First-principles data

GdSi [Pnma], (010) face, t$_{film}$ = 5.8 Å; PBEsol+U (remark: doubtful: it includes the strain energy of another functional's geometry); surface energy per unit area 1.31 J m-2
Li2SrAsH [Cmcm], (100) surface, 6.3 Å film; SCAN (remark: doubtful: it includes the strain energy of another functional's geometry); surface energy per unit area 0.75 J m-2
ordered InAs$_{0.2}$Sb$_{0.8}$ [Cm], (010) face, t$_{film}$ = 6.8 Å; HISS+SOC; valence band maximum below the vacuum level 5.14 eV
FrLuS$_2$ [P6$_3$/mmc], (11$\bar{2}$0) face, t$_{film}$ = 6.0 Å; HSE12; calculated min. direct gap 2.920 eV